First-principles data

formula  symmetry  method  result
orthorhombic F6 Ni1 Pd2  Pbca  r²SCAN+U  crystal density 6.06 g/cm^3; decomposition energy ΔEd (compound minus competing phases) 19 meV per atom
Cu2SiO4  I41/a  r2SCAN meta-GGA  crystal density 4.67 g/cm^3; decomposition energy ΔEd (compound minus competing phases) 147 meV per atom; cohesive energy per atom 4.99 eV atom⁻¹
monoclinic Ir3 O5  C2/c  r2SCAN meta-GGA  crystal density 12.32 g/cm^3; decomposition energy ΔEd (compound minus competing phases) 284 meV per atom; cohesive energy per atom 5.05 eV atom⁻¹; DOS at EF 0.34 per eV per atom
orthorhombic Ag1 Al1 Sr1  Cmcm  r2SCAN meta-GGA  crystal density 5.00 g/cm^3; decomposition energy ΔEd (compound minus competing phases) 48 meV per atom; cohesive energy per atom 3.00 eV atom⁻¹; DOS at EF 0.50 per eV per atom
trigonal Cr1 Li2 Nb2 S6  P-3m1  r²SCAN+rVV10  crystal density 4.04 g/cm^3; decomposition energy ΔEd (compound minus competing phases) 20 meV per atom; cohesive energy per atom 4.91 eV atom⁻¹; DOS at EF 0.25 per eV per atom
orthorhombic In2 Ir1 O5  Pnma  r2SCAN meta-GGA  crystal density 8.59 g/cm^3; decomposition energy ΔEd (compound minus competing phases) 139 meV per atom; cohesive energy per atom 4.64 eV atom⁻¹; DOS at EF 0.21 per eV per atom
hexagonal Cs1 Rb1 Te1  P-62m  DFT (PBEsol)  crystal density 4.07 g/cm^3
rhombohedral Ni1 Si3  R-3m  r2SCAN meta-GGA  crystal density 3.77 g/cm^3; decomposition energy ΔEd (compound minus competing phases) 55 meV per atom; cohesive energy per atom 4.87 eV atom⁻¹; DOS at EF 0.21 per eV per atom
LiY2Cr3O6(CO3)2  P-1  r2SCAN meta-GGA  crystal density 4.16 g/cm^3; decomposition energy ΔEd (compound minus competing phases) 34 meV per atom; cohesive energy per atom 6.02 eV atom⁻¹
monoclinic B1 Y7  P2_1  r2SCAN meta-GGA  crystal density 4.25 g/cm^3; decomposition energy ΔEd (compound minus competing phases) 109 meV per atom; cohesive energy per atom 4.39 eV atom⁻¹; DOS at EF 0.65 per eV per atom
hexagonal Ba2 Be3 Cs3 F13  P6_3/m  r2SCAN meta-GGA  crystal density 4.35 g/cm^3; decomposition energy ΔEd (compound minus competing phases) 37 meV per atom; cohesive energy per atom 4.98 eV atom⁻¹
hexagonal Al3 Ge2 Sr1  P-6m2  r2SCAN meta-GGA  crystal density 3.75 g/cm^3; decomposition energy ΔEd (compound minus competing phases) 194 meV per atom; cohesive energy per atom 3.60 eV atom⁻¹; DOS at EF 0.28 per eV per atom
tetragonal F1 Ta1  P4_2/m  r2SCAN meta-GGA  crystal density 10.03 g/cm^3; decomposition energy ΔEd (compound minus competing phases) 259 meV per atom; cohesive energy per atom 6.25 eV atom⁻¹; DOS at EF 0.33 per eV per atom
orthorhombic Co1 Zn1 Zr3  Pmc2_1  r2SCAN meta-GGA  crystal density 7.01 g/cm^3; decomposition energy ΔEd (compound minus competing phases) 39 meV per atom; cohesive energy per atom 4.87 eV atom⁻¹; DOS at EF 0.73 per eV per atom
rhombohedral O3 Ti1 Y1  R-3  r²SCAN+U  crystal density 4.88 g/cm^3; decomposition energy ΔEd (compound minus competing phases) 107 meV per atom
cubic Co8 Fe7 Sb1  Pm-3m  r2SCAN meta-GGA  crystal density 8.53 g/cm^3; cohesive energy per atom 4.71 eV atom⁻¹; DOS at EF 0.40 per eV per atom
rhombohedral Mg1 O3 Te1  R-3  r2SCAN meta-GGA  crystal density 4.29 g/cm^3; decomposition energy ΔEd (compound minus competing phases) 14 meV per atom; cohesive energy per atom 4.40 eV atom⁻¹
monoclinic Bi1 O6 V3  C2/m  r²SCAN+U+rVV10  crystal density 6.06 g/cm^3; decomposition energy ΔEd (compound minus competing phases) 123 meV per atom
Bi3O4  C2/c  r²SCAN+rVV10  crystal density 9.06 g/cm^3; decomposition energy ΔEd (compound minus competing phases) 44 meV per atom; cohesive energy per atom 3.96 eV atom⁻¹; DOS at EF 0.04 per eV per atom
tetragonal Ba2 P4 Si1 Ti1  P-4m2  r2SCAN meta-GGA  crystal density 4.06 g/cm^3; decomposition energy ΔEd (compound minus competing phases) 263 meV per atom; cohesive energy per atom 4.20 eV atom⁻¹; DOS at EF 0.04 per eV per atom
rhombohedral Ag1 Ca3 Co1 Fe3 O12  R3  r2SCAN meta-GGA  crystal density 5.20 g/cm^3; decomposition energy ΔEd (compound minus competing phases) 86 meV per atom; cohesive energy per atom 4.92 eV atom⁻¹; DOS at EF 0.18 per eV per atom
monoclinic Al2 Hg1 Nb2 Si2 Zn2  P2_1/m  r2SCAN meta-GGA  crystal density 7.07 g/cm^3; decomposition energy ΔEd (compound minus competing phases) 72 meV per atom; cohesive energy per atom 3.93 eV atom⁻¹; DOS at EF 0.24 per eV per atom
Fe3O3(OH)3·H2O  P1  r²SCAN+U+rVV10  crystal density 3.96 g/cm^3; decomposition energy ΔEd (compound minus competing phases) 21 meV per atom
orthorhombic Cu2 F6 Sr1  Pbcn  r2SCAN meta-GGA  crystal density 4.55 g/cm^3; decomposition energy ΔEd (compound minus competing phases) 21 meV per atom; cohesive energy per atom 4.28 eV atom⁻¹